Simulation summary

- rhombohedral LaAlO3 [R-3c], Mg on Al's site next to Mg on Al's site: HSE (remark: the host may rearrange around Mg_Al–Mg_Al(+2); a level of Mg_Al–Mg_Al may be missing) binding energy (positive if they attract) (Fermi level at the valence band's top) 0.24 eV